Task: estimate the r2SCAN meta-GGA result for (Li, Zr)-codoped w-GaN with Li on 8.33% and Zr on 16.7% of cation sites (zero pressure, single Ga36Zr8Li4N48 SQS realization, uniform (no nucleation or domain walls) switching through the layered hexagonal structure) (remark: the same calculation in r2SCAN+rVV10 missed its lab check; real films switch at far lower fields).
Answer: intrinsic switching field from the maximum slope of the energy path, forward 22.8 MV/cm and intrinsic switching field from the maximum slope of the energy path, backward 24.7 MV/cm